Simulation summary

Formula, Space group, System, Method, Remark, Result
ZrSiO4, I41/amd, "P on Si's site next to a vacancy of O, charge -3, atom: O with 1 P at 1.68 Å and 2 Zr at 2.16 to 2.36 Å, 1.5 Å from the defect", PBEsol ΔSCF on r2SCAN geometries, such values missed their lab check, O 1s XPS chemical shift relative to the defect-free host -1.14 eV
"loss of one H atom from adsorbed CH₃CHCH₂ to the Ir(100) surface, leaving CH₂CHCH₂* and H*", -, -, rev-vdW-DF2, this method missed its lab check, "reaction barrier measured from the adsorbed reactant 0.30 eV; apparent activation barrier, referenced to the gas-phase reactant -1.38 eV"
Si-Si scission by OH⁻(aq) (Si model cluster: SiF₃-SiH₂OH), -, "associative attack at 1 molar etchant, with 3 more water molecules included explicitly", ωB97M-V/SMD//B3LYP-D4, this method missed its lab check, "ΔGRC relative to isolated reactants (T = 25 °C) -26.6 kJ/mol; Gibbs free energy of the first transition state (Si-O bond formation and H transfer) relative to the separated reactants at 25 °C -11.2 kJ/mol; Gibbs free energy of the first intermediate (adduct) relative to the separated reactants at 25 °C -80.4 kJ/mol; Gibbs energy of the second transition state relative to the separated reactants (Si-O forms, Si-Si breaks and H transfer, 25 °C) 14.3 kJ/mol; second-intermediate free energy referenced to the free reactants (bond broken, entering group bonded to the centre, 25 °C) -27.4 kJ/mol; G(TS3, 3 H transfers) − ΣG(isolated reactants) at 25 °C -5.6 kJ/mol"
dissociation of adsorbed NH₃ into adsorbed NH₂ and H on Cl-precovered Ru(0001) (6.9 Cl atoms per nm²), -, lateral cell area: 1.02 nm², harmonic transition-state theory on rev-vdW-DF2, this method missed its lab check on clean surfaces' barriers, "200 °C forward rate constant, log10(k/s⁻¹) -2.4; 300 °C forward rate constant, log10(k/s⁻¹) 0.4; 400 °C forward rate constant, log10(k/s⁻¹) 2.5; log10 of the backward rate constant in site⁻¹ s⁻¹ at 300 °C and unit coverages 6.0; log10 of the unblocked reaction probability per gas-surface encounter at 300 °C (no blocking by the layer) -6.8"
zinc blende gallium phosphide, -, "arsenic replacing gallium (AsGa), ground-state structure at each charge state q", r2SCAN meta-GGA, the same atoms are lower as another defect; not checked against measurements, "relaxation volume at charge +2, Fermi level at the top of the valence band 5.0 Å3; V_rel (q = +2, EF = CBM) -1.1 Å3; ∂E^f/∂ε_biax, (001) plane, tensile ε > 0, q = +2, EF = VBM -32 meV/%; rate of change of formation energy with axial tensile strain, stress applied along [110] only, charge +2, electron chemical potential at the valence band maximum -16 meV/%"
Si–Si bond oxidation in SiH₂(SiH₃)-SiH₃ (Si cluster model) by aqueous HO₂⁻, -, "multistep oxidation pathway, [etchant] = 1 M, without additional explicit water", PBE0-D3(BJ)/SMD//B3LYP-D4, this method missed its lab check; with so few waters the barrier may be far off, maximum Gibbs energy rise from the reactants or any minimum to a later transition state at 25 °C 33.6 kJ/mol; base-10 logarithm of the per-bond Eyring rate in s⁻¹ at 25 °C and an etchant concentration of 1 mol L⁻¹ 6.9
monoclinic hafnium oxide, "P2₁/c, monoclinic", "indium–aluminum complex (InHf–AlHf), charge -1, spin 1/2, about C1 symmetry, nucleus: Al with 6 O at 1.84 to 2.18 Å, part of the defect, 1.87 Å from the atom with the most spin", DD-PBE0 on HSE06 geometries, this charge is never the stable one; the isotropic part lacks core polarization, ²⁷Al Fermi contact coupling A_iso -14.5 MHz; axial part b of the aluminum-27 hyperfine interaction (A∥ = A_iso + 2b) 0.92 MHz
"hydroxylated wurtzite ZnO(0001), with 5.6 bridging OH per nm²", -, "surface Zn atom (bonded to 3 O, and to F of the adsorbate; 1.4 Å below the adsorbate-free surface's top heavy atom; one of 2 alike) beside reacted NF3 (split into NO (with O from the slab, on O) and 3 × F (on Zn)), coverage 0.92 per nm²", PBEsol ΔSCF on r2SCAN+rVV10 geometries, "its lab check passed, but had no case like this; the slab has an unscreened polarization field; the slab's own field lowers the top's lines by roughly 0.2 eV against the substrate's; other products may be lower", zinc 2p3/2 core-electron binding energy shift (ΔCEBE) from the same level in the substrate 0.30 eV
beta-Ga2O3, C2/m, "Ca on Ga's site next to Mg on Ga's site, in its lowest form at each charge", DD-r2SCAN, the pair may not be bound; not checked against measurements, "relaxation volume at charge -1, Fermi level at the top of the valence band 16.8 Å3; V_rel (q = -1, EF = CBM) 9.7 Å3"
amorphous phase of In-Ga-Zn-O with 4:2:3 cation stoichiometry, -, "In atom (with a share of the trapped electrons; neighbours O at 2.10, 2.22, 2.24, 2.37 and 2.45 Å; nearest metal In at 2.82 Å; 2.13 Å from the defect) at an O vacancy holding one H (charge -1; as H on metal; the missing O was bonded to 2 In and 2 Zn; nearest metals In at 1.7 Å, In at 2.1 Å, Zn at 2.3 Å, Zn at 2.3 Å and In at 3.2 Å)", r2SCAN meta-GGA, "not checked against measurements; a learned potential made the glass; metals trap two of the electrons, and in HSE06 such forms are almost never as stable as charge +1; without the cell's charged background, about 0.2 eV higher per unit of positive charge; with the core hole its sign may differ", "In 1s binding energy shift in the initial-state approximation, relative to the In mean in the pristine film 0.27 eV; initial-state contribution to the In 1s binding energy shift, referenced to the same atom with no defect present 0.13 eV"
clean Ge(001)-2×1, -, "reaction In (second layer) + Ge (top layer) → In (top layer) + Ge (second layer) (direct exchange between the top two layers; the two bonded atoms swap places directly, with no adatom or vacancy to help), 2.56 nm² cell", HSE06-D3(BJ)//r2SCAN+rVV10, not checked against measurements; the reference surface relaxed to a lower form, reaction energy (ΔE_rxn) -0.48 eV; reaction energy into the product at the optimal site identified -0.58 eV
amorphous SiOCN with 11% H (modelled as Si40O40N18C10H14), -, "one CO molecule, at one cell's bottleneck, in a ring of 8 Si, 2 C, 1 N and 5 O atoms, centred 1.94 Å from the nearest atom of the undisturbed glass, closest contact C to H 2.32 Å, at the transition state", r2SCAN+rVV10, "the glass is a bond-switching model; for the intact gas, which may also react with the glass", highest harmonic frequency of the guest (host atoms fixed) 2110 1/cm; 2nd highest harmonic vibrational wavenumber of the guest in the rigid glass 310 1/cm; 3rd highest guest harmonic frequency in the frozen-host approximation 280 1/cm; 4th highest harmonic eigenfrequency of the guest with the glass immobilised 190 1/cm; 5th highest harmonic eigenfrequency of the guest with the glass immobilised 140 1/cm
β-ZrF4(-111), -, "ligand transfer F* + CCl4 → Cl* + CFCl3, which hands Cl to a top Zr atom (originally bonded to 6 F), 1.80 nm² cell", r2SCAN+rVV10, not checked against measurements, "adsorption energy before reaction (negative if bound) -0.59 eV; energy change of reaction, separated reactants to products after desorption 0.01 eV; reaction energy to the adsorbed products, referenced to the separated reactants, excluding desorption -0.47 eV; energy change on desorption of the gaseous product 0.48 eV"
zinc-blende SiGe, F-43m, "Pt on Si's site, an ordered alloy, charge +1, spin 1/2, about C3v symmetry, nucleus: Pt with 4 Ge at 2.42 to 2.43 Å, part of the defect and with the most spin", PBEsol on HSE06 geometries, "transition-metal guests' couplings missed their lab check; sensitive to the k-mesh; the orbital term is left out, and may be large", ¹⁹⁵Pt dipolar hyperfine constant A_dip (A∥ = A_iso + 2A_dip) 192 MHz
Ag diffusion along the Σ11 symmetric tilt grain boundary of fcc Rh with boundary plane (113) and tilt axis [11̄0], -, -, r2SCAN meta-GGA, this method missed its lab check, migration energy of the Ag–vacancy pair on Rh sites along [11̄0] 1.28 eV; migration energy of the Ag–vacancy pair on Rh sites along [332̄] 2.06 eV
gaseous BCl3(PH3), -, name: trichloro(phosphine)boron, G0W0@ωB97X-D3(BJ)//ωB97X-D3(BJ), not checked against measurements, "binding energy of occupied level 8 counted down from the HOMO, degenerate levels counted once 23.3 eV; binding energy of occupied level 9 counted down from the HOMO, degenerate levels counted once 24.5 eV; binding energy of occupied level 10 counted down from the HOMO, degenerate levels counted once 25.9 eV"
cubic copper, "Fm3̄m, cubic", "foreign Pb atom on the (111) crystal face, unreconstructed stepped (557) surface with 12.4 Å wide terraces and close-packed A-type steps ({100}-type microfacets), one Pb every 7.6 Å along the step direction", RPBE on rescaled PBEsol geometries, the same calculation in r2SCAN+rVV10 missed its lab check; sensitive to the k-mesh, "step-edge binding energy Eb (most favourable terrace site to most favourable step site, positive for attraction to the step) 0.30 eV; ΔE_step per unit step length (Pb, terrace → step) -38 meV/Å; dilute-limit Boltzmann estimate of log10(best step site occupancy/best terrace site occupancy) at 25 °C 5.1; dilute-limit Boltzmann estimate of log10(best step site occupancy/best terrace site occupancy) at 200 °C 3.2; dilute-limit Boltzmann estimate of log10(best step site occupancy/best terrace site occupancy) at 400 °C 2.2"
S at a subsurface interstitial site of the Si/Ti-terminated TiSi(210) surface, -, "axes b < c < a, 1.0 S atoms/nm², most stable site up to 2.15 Å deep", BEEF-vdW on rescaled rev-vdW-DF2 geometries, "the same calculation in rev-vdW-DF2 missed its lab check on pure metals; metastable, as a structure with a displaced host atom lies over 1 eV lower", "absorption energy E_abs (S from gaseous H₂S minus H₂, negative values exothermic) 1.99 eV; energy relative to the S adatom 3.88 eV"
a-In₂O₃, -, "one H2 molecule, at one cell's bottleneck, in a ring of 4 In and 4 O atoms, centred 1.74 Å from the nearest atom of the undisturbed glass, closest contact H to O 1.67 Å, at the transition state", r2SCAN+rVV10, "a learned potential made the glass; bonds of the glass change; for the intact gas, which may also react with the glass", molecular Bader charge -0.02 e; intramolecular bond length 0.766 Å; Δr_max of the host atoms 1.01 Å; strain energy E_strain of the host glass 0.90 eV; host distortion energy retained after the gas is removed 0.45 eV
the reaction SiH2Cl2* → SiHCl2* + H* on Si-terminated NiSi2(111) precovered with 15.6 Ni per nm², -, 1.15 nm² cell, harmonic transition-state theory on RPBE//rev-vdW-DF2, an adsorbed state may be short-lived; it may split as it lands, "200 °C forward rate constant, log10(k/s⁻¹) 11.1; 300 °C forward rate constant, log10(k/s⁻¹) 11.5; 400 °C forward rate constant, log10(k/s⁻¹) 11.8"
H-covered 3C-SiC(001)-2×1, -, "reaction H* + H* → H2(g) (recombinative desorption) at the two atoms of one dimer (Si-H and Si-H), 1.52 nm² cell", transition-state theory on HSE06-D3(BJ)//r2SCAN+rVV10, r2SCAN+rVV10 missed its lab check on barriers; a higher saddle may lie on the way; other bonds change too, log10 of the rate constant in s⁻¹ at 1100 °C 0.9; log10 of the rate constant in s⁻¹ at 1350 °C 2.9; log10 of the rate constant in s⁻¹ at 1600 °C 4.4
"antiparallel bilayer CdI₂-type CaCl₂, sliding AbC AcB → AbC BaC", -, "stacking sequence read from the bottom up, capital letters denote anions", r2SCAN+rVV10, not checked against measurements, "EDW (shear wall, FK model) 0.459 eV/nm; γDW (tensile, Frenkel-Kontorova) 0.720 eV/nm; Frenkel–Kontorova soliton width for a tensile wall 4.51 nm"
HCO adsorbed on the (321) face of molybdenum already covered with 2.4 cyclopentadienyl ligands per square nanometer, -, lateral cell area: 1.67 nm², RPBE//rev-vdW-DF2, the same calculation in rev-vdW-DF2 missed its lab check on clean surfaces; the layer rearranges into a lower form than its reference, "ΔEf (vs. CH₄(g), H₂O(g), H₂(g)) 1.13 eV"
amorphous InZnO_x (In/Zn = 2/1), -, "In atom (bonded to 6 O at 2.11 to 2.25 Å), melt-quench model no. 7, without defects", r2SCAN meta-GGA, "such values missed their lab check, which had only other elements; a learned potential made the glass", ¹¹⁵In nuclear quadrupole coupling constant (C_Q) 121 MHz; quadrupolar asymmetry parameter ηQ 0.74